Computed values

According to HISS, C replacing O (CO) in monoclinic HfO2 (at the O site with 3 Hf neighbors (average distance 2.08 Å), spin moment 1 μB in the +5 charge state and 0 μB in the +4 charge state) (remark: it has rearranged away from the named sites; one charge is never the lowest (negative U)) has a configuration-coordinate difference ΔQ between the q = +5 and q = +4 equilibrium geometries of 12.16 amu^½ Å and a maximum displacement of any atom between the q = +5 and q = +4 geometries of 2.40 Å.